## La-doped polar orthorhombic ZrO2 (Pca2₁) with La on 6.25% of cation sites and charge-compensating vacancies on 1.56% of O sites, epitaxially strained to the (001) plane of the polar phase at 0% biaxial strain, in its own lowest-energy orientation, single Zr30La2O63 SQS
GGA-PBEsol results
remark: not checked against measurements
smallest pseudocubic lattice constant: 5.076 Å
intermediate pseudocubic lattice constant: 5.117 Å
max(a_pc, b_pc, c_pc): 5.284 Å

## amorphous Ga-Zn mixed oxide with a molar Ga-to-Zn ratio of 1:1, O atom (bonded to 1 Ga and 3 Zn; 3.84 Å from the defect) at interstitial H (charge -1; as a hydroxyl; nearest metals Ga at 2.3 Å, Zn at 2.4 Å, Zn at 2.6 Å, Zn at 2.7 Å and Zn at 2.9 Å)
r²SCAN results
remark: such values missed their lab check; a learned potential made the glass; metals trap two of the electrons
¹⁷O C_Q: -3.28 MHz
asymmetry η_Q of the quadrupole coupling tensor: 0.84

## (CH3)3CNH2 on Mo(110) in the presence of preadsorbed acac (2.3 ligands/nm²), 1.75 nm² cell, acac: acetylacetonate
rev-vdW-DF2 results
remark: the layer has a lower arrangement that the search missed
net atoms-in-molecules (AIM) charge of the adsorbate: 0.04 e
work function shift upon adsorption: -0.33 eV
largest harmonic frequency of the adsorbed species: 3327 1/cm

## pristine (010) facet of Pnma NiSi (smallest lattice constant b), surface Si atom (bonded to 3 Ni, and to N of the adsorbate; 0.3 Å above the adsorbate-free surface's top heavy atom) beside intact adsorbed Ta(NtBu)(NEt2)3, adsorbate coverage of 0.44 per nm²
r2SCAN on r2SCAN+rVV10 geometries results
remark: the thin slab distorts; the surface is metastable, as it has a lower form
Si Bader charge (ground state): 0.66 e
net Bader charge of the core-ionized silicon atom, core-hole charge included: 0.03 e

## the reaction AlH(CH3)2* → AlH(CH3)* + CH3* on Al-terminated RuAl(100) precovered with 1.9 chd per nm², 1.61 nm² cell, chd: 1,3-cyclohexadiene
harmonic transition-state theory on r2SCAN+rVV10//rev-vdW-DF2 results
remark: the same calculation in rev-vdW-DF2 missed its lab check on clean surfaces' barriers
decadic logarithm of the forward rate coefficient in s⁻¹ at 200 °C: 0.9
decadic logarithm of the forward rate coefficient in s⁻¹ at 300 °C: 3.1
decadic logarithm of the forward rate coefficient in s⁻¹ at 400 °C: 4.6
log10 of the reverse rate constant in s⁻¹ at 300 °C, per site at unit coverages: 7.7
log10(reaction probability per collision from the gas) at 300 °C, site blocking by the layer ignored: 0.0

## amorphous In-Ga mixed oxide with a molar In-to-Ga ratio of 3:1, In atom (bonded to 7 O; to 6 O without the defect; 2.70 Å from the defect) at interstitial H (charge +1; as a hydroxyl; nearest metals In at 2.7 Å, In at 2.7 Å, In at 2.8 Å, In at 2.9 Å and In at 3.0 Å)
r²SCAN results
remark: such values missed their lab check, which had only other elements; a learned potential made the glass; includes a lasting rearrangement of the glass; the sign means little, as η is near 1
¹¹⁵In NQCC (C_Q): 215 MHz
asymmetry η_Q of the quadrupole coupling tensor: 0.99

## wurtzite GaN in P6_3mc, Fe atom occupying a Ga lattice site complexed with a vacancy on the Ga sublattice, overall spin moment 5 μB when the defect charge is -1, 6 μB when it is -2
DD-r2SCAN results
remark: may be a broken-symmetry spin state; the spin is unsure; the carrier's state changes on the way, so the curve is extrapolated; such barriers missed their lab check, and real ones can be far lower
Marcus electron-capture barrier, q = -1: 0.64 eV

## ZnGaInO4 in P2/m, Ga on the Zn site complexed with a vacancy on the In sublattice, cation-ordered model, 6-fold O-coordinated In site, mean neighbour distance 2.19 Å, spin moment 1 μB at charge -1 and 0 μB at charge -2
HSE results
double acceptor level (2-/-) above E_v: 1.28 eV
double acceptor level (2-/-) below E_c: 1.74 eV

## WO3 in non-crystalline form, reaction W-O + NH3 → W-NH2 + H-O of one molecule with one W-O bond, typical W–O bond (1.7 Å) whose attacked W has 5 O neighbours and whose leaving O has 1 W neighbours
r2SCAN+rVV10 results
remark: this method missed its lab check on reaction energies; a learned potential made the glass; its cells are open ones, with large voids; the search is unsure in glasses with a metal; the attacked bond doesn't fully break
reaction free energy (25 °C, 1 bar of each gas): 0.07 eV
reaction free energy (400 °C, 1 bar of each gas): 0.67 eV
reaction free energy (900 °C, 1 bar of each gas): 1.41 eV

## the gas-phase oxidative addition Mo(CH2CHCHCH2)2 + H2 → MoH2(CH2CHCHCH2)2
ωB97X-D3(BJ) results
S(TS) − S(reactants) at 298 K and 1 bar, triplet path, step 1 of 2, reactants at infinite separation: -80.3 J/(mol K)
zero-point contribution to the transition-state enthalpy relative to the separated reactants, triplet path, step 1 of 2: 2.7 kJ/mol

## reaction RhCl(PF3)2* + Al* → Rh(PF3)2* + AlCl* on the Rh(211) surface
harmonic transition-state theory on rev-vdW-DF2 results
remark: this method missed its lab check on barriers; a bond is so stretched that an adsorbate may be little more than its pieces; the barrier may be far too high, as the path may not begin at the reactant's lowest pose; the path may not begin at the reactant's pose; further bonds break past the saddle
log10(k_f/s⁻¹) at 200 °C, per site at unit coverages: 4.5
log10(k_f/s⁻¹) at 300 °C, per site at unit coverages: 5.9
log10(k_f/s⁻¹) at 400 °C, per site at unit coverages: 6.9

## amorphous Ga-Zn mixed oxide with a molar Ga-to-Zn ratio of 5:1, Ga atom (bonded to 5 O at 1.87 to 2.14 Å), defect-free quenched configuration #7
HSE06 on r2SCAN geometries results
remark: such values missed their lab check; a learned potential made the glass
⁷¹Ga C_Q: -10.5 MHz

## Cu solute in the Σ19 (331)/[1-10] symmetrical tilt grain boundary of fcc Al, most stable solute configuration, Γ = 1/0.87 atoms/nm²
r²SCAN results
smallest Cu-Al spacing around the Cu solute: 2.36 Å
atoms-in-molecules (AIM) charge of the Cu solute atom: -2.47 e
V_Vor(Cu solute): 13.9 Å³

## MgO in Fm-3m, interstitial C, charge +4, no free-carrier scattering
r2SCAN + T-matrix and Boltzmann transport results
remark: this method missed its lab check on dopants that give free carriers; the defect's scattering is probably a little low
threshold defect concentration (10% decrease in lattice thermal conductivity κ_lat, 300 K): 1.4e+19 cm⁻³
threshold defect concentration (50% decrease in lattice thermal conductivity κ_lat, 300 K): 1.8e+20 cm⁻³

## an O vacancy near the interface of SiO2 on Si0.5Ge0.5(001) strained to Si, 2.0 Å into the amorphous SiO2 from interface 1, total charge +1, reaction: among the atoms of Si-H-Si, a step that breaks Si-H and forms Si-Si and O-H
r²SCAN results
remark: one path at one site in one model; a more direct path may be much lower; the products have a lower arrangement; not checked against measurements
E_TS − E_FS: 1.62 eV

## Cu in Fm-3m, ordered alloy with Sb on 1 of 16 Cu sites, neutral Cu15Sb cell of symmetry Im-3m, in tension along [110], other stresses relaxed
r²SCAN results
remark: not checked against measurements; earlier instabilities weren't tested
ideal tensile strength (first maximum of the true stress): 4.02 GPa
ε_eng at peak tensile stress: 7.5 %
Δσ_ideal/σ_ideal(pure host): -26.1 %